{"formula": "surface reaction CHNH2_ads → CHNH_ads + H_ads on NiAl(110), Al/Ni termination", "xc": "rev-vdW-DF2", "remark": "this method missed its lab check", "energy barrier for the surface reaction from the adsorbed initial state [eV]": 1.01}
{"formula": "reaction Al(Me-amd)(C2H5)* → Al(Me-amd)* + C2H5* on Al-terminated θ-CuAl2(001)", "case": "Me-amd: N,N'-dimethylacetamidinate", "xc": "optB88-vdW//rev-vdW-DF2", "remark": "the same calculation in rev-vdW-DF2 missed its lab check", "energy barrier for the surface reaction from the adsorbed initial state [eV]": 0.86}
{"formula": "reaction Ir(cyclo[CH2CH2CHCHCH2CHCHCH])(EtCp)* → Ir(EtCp)* + cyclo[CH2CH2CHCHCH2CHCHCH]* on Al/Ir-terminated IrAl(110)", "xc": "optB88-vdW//rev-vdW-DF2", "remark": "the same calculation in rev-vdW-DF2 missed its lab check", "energy barrier for the surface reaction from the adsorbed initial state [eV]": 0.75}
{"formula": "the reaction cyclo[CH(SiH3)CHCHCHCH]* → cyclo[CH(SiH2)CHCHCHCH]* + H* on Si-terminated CoSi2(111)", "xc": "r2SCAN+rVV10//rev-vdW-DF2", "remark": "the same calculation in rev-vdW-DF2 missed its lab check; DFT didn't follow the whole path", "energy barrier for the surface reaction from the adsorbed initial state [eV]": 0.67, "transition-state energy referenced to the vapour-phase reactant [eV]": -0.29}